When CaAg₂Al₃ intermetallic [P6/mmm] is calculated with r2SCAN, the minimum over directions of the r2SCAN phonon-limited resistivity ρ at 300 K is 8.42 μΩ cm.
We ran r2SCAN on the zirconium niobium silicide ZrNbSi [Pnma] and found that its minimum over directions of the r2SCAN phonon-limited resistivity ρ at 300 K is 24.61 μΩ cm.
When Li₆Mg₃Ga intermetallic [P2₁/m] is calculated with r2SCAN, the minimum over directions of the r2SCAN phonon-limited resistivity ρ at 300 K is 16.33 μΩ cm.
When L21 Ni₂TaAl is calculated with r2SCAN, the minimum over directions of the r2SCAN phonon-limited resistivity ρ at 300 K is 62.47 μΩ cm, the r2SCAN electrical resistivity anisotropy ratio (max/min) is 1.00, the phonon-limited resistivity at 77 K from the Ziman formula (r2SCAN) is 13.31 μΩ cm, the temperature coefficient of the phonon-limited resistivity at 300 K in r2SCAN is 0.344 % per K, the r2SCAN Drude scattering time τ at 300 K is 4.5 fs and the r2SCAN plasma frequency is 4.20 eV.
We ran r2SCAN on the dysprosium iridium selenide Dy₆IrSe₅ [C2/m] and found that its minimum over directions of the r2SCAN phonon-limited resistivity ρ at 300 K is 107.23 μΩ cm.
When the potassium palladium selenide KPd₆Se₂ [P4/mmm] is calculated with r2SCAN, the minimum over directions of the r2SCAN phonon-limited resistivity ρ at 300 K is 69.23 μΩ cm.
We ran r2SCAN on the neodymium zirconium hydride NdZrH₄ [P4/mmm] and found that its minimum over directions of the r2SCAN phonon-limited resistivity ρ at 300 K is 17.48 μΩ cm.
We ran r2SCAN on Y4TaN5 [I4] and found that its minimum over directions of the r2SCAN phonon-limited resistivity ρ at 300 K is 24.75 μΩ cm, its r2SCAN electrical resistivity anisotropy ratio (max/min) is 1.16, its phonon-limited resistivity at 77 K from the Ziman formula (r2SCAN) is 2.51 μΩ cm, its temperature coefficient of the phonon-limited resistivity at 300 K in r2SCAN is 0.439 % per K, its r2SCAN Drude scattering time τ at 300 K is 8.3 fs and its r2SCAN plasma frequency is 4.66 eV.
We ran r2SCAN on LaNi₂In₂ intermetallic [C2/m] and found that its minimum over directions of the r2SCAN phonon-limited resistivity ρ at 300 K is 20.59 μΩ cm.
When the yttrium iridium sulfide Y₆IrS₅ [C2/m] is calculated with r2SCAN, the minimum over directions of the r2SCAN phonon-limited resistivity ρ at 300 K is 104.70 μΩ cm.
We ran r2SCAN on ordered W₀.₅Mo₀.₅ [Cmmm] and found that its minimum over directions of the r2SCAN phonon-limited resistivity ρ at 300 K is 5.29 μΩ cm.
When Nb3Se2 [I4/mmm] is calculated with r2SCAN, the minimum over directions of the r2SCAN phonon-limited resistivity ρ at 300 K is 18.95 μΩ cm.